Computed values

| Crystal | Symmetry | Theory | Volume, as a learned potential alone relaxes it [Å³ per atom] | Formation energy, as a learned potential alone relaxes it [eV per atom] | Energy above rivals, as a learned potential alone relaxes it [meV per atom] |
|---|---|---|---|---|---|
| SrC2O2N2 | C2 | a learned potential, which relaxed it where DFT didn't | 11.66 | -1.276 | 127 |